DFT results

Ag1 As8 O32 Sr3 Zr4 (space group P1) / r2SCANh (remark: the magnetic order is undecided) / magnetic moment per atom 0.02 μB/atom
Y7NbPd40Sn8 (space group I4/mmm) / r2SCAN / magnetic moment per atom 0.00 μB/atom
magnesium mercury zinc selenide (Mg$_2$HgZnSe$_4$) (space group I-42m) / HSE06 / magnetic moment per atom 0.00 μB/atom
niobium carbide (Nb$_6$C$_5$) (space group Pmmm) / r2SCAN / magnetic moment per atom 0.00 μB/atom
barium molybdenum oxide (Ba$_2$MoO$_4$) (space group I4/mmm) / HSE06 / magnetic moment per atom 0.00 μB/atom
titanium lead carbide (Ti$_4$PbC$_3$) (space group P6$_3$/mmc) / r2SCAN / magnetic moment per atom 0.00 μB/atom
rubidium zinc antimonide (Rb$_2$Zn$_5$Sb$_4$) (space group Cmcm) / r2SCAN / magnetic moment per atom 0.00 μB/atom
lanthanum zinc silicide (LaZn$_3$Si) (space group I4mm) / PBEsol / magnetic moment per atom 0.00 μB/atom
Ag1 Cu1 Ge1 Se3 (space group Cc) / r2SCAN / magnetic moment per atom 0.00 μB/atom
cesium magnesium telluride (Cs$_2$MgTe$_2$) (space group Ibam) / r2SCAN / magnetic moment per atom 0.00 μB/atom
Cu2 Se3 Sn1 Te1 Zn1 (space group Cm) / r2SCAN / magnetic moment per atom 0.00 μB/atom
intermetallic La$_2$Ni$_2$Sn (space group Immm) / r2SCAN / magnetic moment per atom 0.00 μB/atom
In1 Sb1 Se3 (space group R3m) / rev-vdW-DF2 / magnetic moment per atom 0.00 μB/atom
Sm2Cu5Al5 (space group Pmmm) / r2SCAN (remark: 4f moments left out) / magnetic moment per atom 0.00 μB/atom
copper zinc aluminum telluride (CuZn$_2$AlTe$_4$) (space group I-42m) / HSEsol / magnetic moment per atom 0.00 μB/atom
intermetallic YFeAl$_4$ (space group P2$_1$/m) / r2SCAN / magnetic moment per atom 0.00 μB/atom